Simulation summary

With GGA-PBE, we obtain for a sheet of CaH2O2 (+3% biaxial strain in its plane) a vertical distance between the top and bottom atoms of 4.143 angstrom, a shortest Ca–neighbor distance in the first coordination shell of 2.423 angstrom and a longest Ca bond length in the first coordination shell of 2.423 angstrom.